## BaCdGeSe4 (space group Ama2)
r2SCAN+rVV10 results
DOS effective mass of electrons mde: 0.47 mₑ
m*_DOS,h: 1.35 mₑ
smallest vertical gap to the next band up among states near the conduction band edge: 0.73 eV
m*e along the lightest axis: 0.45 mₑ
electron effective mass in the heaviest direction: 0.52 mₑ
magnitude of the exchange splitting of the conduction band edge: 0.00 eV

## wolframite-type zinc tungstate
an optimally tuned hybrid with spin-orbit coupling results
theoretical band-gap energy: 4.82 eV

## HfVB4 (10-13) surface (space group P6/mmm)
r²SCAN results
work function Φ: 4.24 eV

## Cd3Zr2O7 (space group Cmc2_1)
r²SCAN results
theoretical density: 6.68 g/cm³
energy relative to competing phases: 48 meV atom⁻¹
cohesive energy per atom: 5.32 eV/atom

## Cu2ZnSiSe2S2 (space group Pc)
HSE results
theoretical minimum direct band gap: 2.52 eV
theoretical density: 4.61 g/cm³
energy relative to competing phases: 2 meV atom⁻¹

## Pb2Te3 (space group C2/c)
AMSET without the carriers' screening of phonons (r2SCAN's bands fitted to HSE06's, with spin-orbit coupling) results
p-type Seebeck coefficient S (10¹⁹ cm⁻³, 600 K, AMSET): 382 μV/K
Fröhlich scattering rate for holes in the pristine material at 600 K: 127.2 per ps
Fröhlich scattering fraction for holes in the impurity-free crystal at 600 K: 93 %

## TaRuSb (space group F-43m)
r2SCAN's bands fitted to HSE06's (with spin-orbit coupling) results
energy gap Eg of the band structure used, at the HSE06+SOC level: 1.27 eV

## In3GaP4 (space group P-43m), temperature: 300
HSE results
κL along c at room temperature (HSE06, phonon BTE): 54.56 W/m-K

## InAlBi2 (space group I-42d)
r²SCAN results
theoretical density: 6.60 g/cm³
energy relative to competing phases: 2 meV atom⁻¹
cohesive energy per atom: 2.68 eV/atom
density of states at the Fermi energy: 0.00 per eV per atom

## La3B2N4 (space group Immm)
r2SCAN+rVV10 results
compression modulus: 148 GPa

## Lu2Co3Al (space group R-3m)
r²SCAN results
remark: the magnetic order is undecided
net magnetization: 0.64 Bohr magnetons per atom

## monoclinic perovskite bismuth scandate (111) surface
r2SCAN+rVV10 results
valence band maximum below the vacuum level: 5.51 eV

## FeGeSi30 (space group P1)
G₀W₀@r2SCAN results
onset of fast impact ionization (II) by conduction electrons in one-shot GW: 4.06 eV
one-shot GW band gap adopted for the impact-ionization rate calculation: 1.08 eV
G0W0 onset of fast hole-initiated impact ionisation: 3.1 eV
one-shot GW lifetime of electrons 15 eV above the bottom of the conduction band: 0.44 fs

## AgCuCdSiTe4 (110) surface (space group I-4)
r²SCAN results
remark: may be polar
γ_surf: 0.39 J m-2

## potassium pentazolate (space group Pnma)
r²SCAN results
formation enthalpy: -0.01 eV/atom

## GdMgSn (space group I4/mmm)
r²SCAN results
net magnetization: 0.00 Bohr magnetons per atom

## Rb2CuTaTe4 (space group Fddd)
r2SCAN+rVV10 results
lattice thermal conductivity κa at room temperature from r2SCAN BTE calculations: 0.71 W/m-K
lattice contribution to the thermal conductivity along b at room temperature (Boltzmann transport, r2SCAN meta-GGA): 0.43 W/m-K
κL along c at room temperature (r2SCAN-BTE): 0.25 W/m-K
phonon MFP at 50% of cumulative κL at room temperature from the Boltzmann transport equation with r2SCAN: 11.8 nm
average LTC at room temperature excluding isotope scattering, from r2SCAN Boltzmann transport calculations: 0.47 W/m-K
four-phonon scattering fraction for heat-carrying modes at room temperature from the Boltzmann transport equation with r2SCAN: 15.7 %

## La3In5O12 (space group Ia-3d)
HSE results
formation enthalpy: -2.33 eV/atom

## Cu2ZnSnTe3Se (space group Cm)
HSE results
theoretical band-gap energy: 0.40 eV

## LaPdCd2 (113) surface (space group Cmcm)
r2SCAN+rVV10 results
γ_surf: 1.25 J m-2

## hexagonal ditantalum nitride (10-10) surface (space group P-31m)
r²SCAN results
work function Φ: 3.42 eV

## Nb4Ru (space group R-3m)
r²SCAN results
compression modulus: 208 GPa

## magnesium orthotellurate (space group R-3)
Boltzmann equation in the hybrid HSE06 results
wave-like tunneling fraction of κL at room temperature from the Boltzmann transport equation with HSE06: 8.22 %
lattice thermal conductivity anisotropy ratio κ_max/κ_min at room temperature (BTE, HSE06): 1.00
κL along the lowest-κ direction at room temperature (HSE06, BTE): 7.53 W/m-K
average phonon linewidth-to-frequency ratio at room temperature from the Boltzmann transport equation with HSE06: 1.79 %
average lattice thermal conductivity at room temperature from the Boltzmann transport equation (HSE06): 7.54 W/m-K
HSE06 mean lattice thermal conductivity κ_lat at room temperature including boundary scattering in 20 nm grains: 3.33 W/m-K

## LiSr3RuO6 (space group R-3c)
HSE results
theoretical minimum direct band gap: 2.93 eV

## Hf2TiO6 (310) surface (space group C2/c)
r²SCAN results
γ_surf: 1.19 J m-2

## Ca2BiF (space group P2_1/c)
DD-RSH-CAM with spin-orbit coupling results
theoretical DD-RSH-CAM minimum direct gap minus fundamental gap: 0.00 eV

## Ba3NiO4 (space group R-3c)
HSE results
theoretical minimum direct band gap: 3.62 eV
theoretical SOC-corrected band gap: 3.50 eV

## CdGaAsS (space group Pmn2_1)
DD-r2SCANH with spin-orbit coupling results
offset of the lowest direct gap above the band gap computed with DD-r²SCANH: 0.00 eV

## Ba3Te2O9 (space group P6_3/mmc)
r2SCAN+rVV10 results
compression modulus: 81 GPa

## Nb4CoGe (space group P4/mcc)
isotropic Eliashberg theory in r2SCAN results
isotropic Eliashberg Tc (r2SCAN, SOC-corrected where applicable): 3.6 K

## Hf5CrSb2 (space group I4/mcm)
r²SCAN results
compression modulus: 120 GPa

## YTi2N3 (space group I4/mmm)
r²SCAN results
net magnetization: 0.00 Bohr magnetons per atom